{"compound": "PbCd4S5", "space_group": "I4/mmm", "method": "PET-MAD-S 1.6 (machine-learned potential)", "GH [GPa]": 32.85, "Young's modulus (Voigt–Reuss–Hill average) [GPa]": 85.19, "c11 [GPa]": 106.2, "c12 [GPa]": 50.89, "c13 [GPa]": 47.09, "c33 [GPa]": 126.7}
{"compound": "monoclinic Zr2CoCu intermetallic", "space_group": "#6", "system": "-1.5% uniaxial strain along [001]", "method": "DFT-r2SCAN", "N(E) within ~0.2 eV of EF [states/eV per atom]": 0.770, "mean Fermi speed [10⁵ m/s]": 2.511}
{"compound": "LaBiFe2O6", "space_group": "R3", "system": "spins alternating (0001) planes", "method": "DFT-r2SCAN", "a [Å]": 5.578, "cell length c [Å]": 13.63, "volumetric mass density [g/cm^3]": 7.535, "mean distance to the closest neighbouring atom [Å]": 2.046}
{"compound": "trigonal B3PAsSb", "space_group": "#156", "method": "DFT-PBE", "conduction-band effective mass [m0]": 0.33}